First-principles data

Formula & Space group & Functional & Volume-normalised absorption cross-section of a small spherical particle in water over 400–700 nm [μm²/μm³] & Volume-normalised absorption cross-section of a small spherical particle in water over 700–1350 nm [μm²/μm³] \\
\hline
V₃Al & P4/mmm & DFT-r2SCAN & 11 & 3.3 \\
YFe₄Ga & F4̄3m & DFT-r2SCAN & 16 & 6.4 \\
CuAuSn₃ & P1̄ & DFT-r2SCAN & 9.1 & 1.6 \\
Sc₂Pd₅Al & Pbam & DFT-r2SCAN & 12 & 4.7 \\
Mn₅GaS₈ & F4̄3m & DFT-r2SCAN & 11 & 11 \\
BaZr₃N₄ & P6₃/mmc & DFT-r2SCAN & 28 & 9.7 \\
Fe3Pt2 & P4/mmm & DFT-r2SCAN & 12 & 5.5 \\
Pd₂CuAgAu₄ & P4/mmm & DFT-r2SCAN & 23 & 5.7 \\
Sc₂Pt₃Si₅ & Cmc2₁ & DFT-r2SCAN & 9.9 & 3.7 \\
Ti2NiZn & P4/mmm & DFT-r2SCAN & 13 & 5.7 \\
Na₂GaAs₂ & C2/m & DFT-r2SCAN & 8.1 & 5.2 \\
Ti3GaH & Pm-3m & DFT-r2SCAN & 17 & 4.8 \\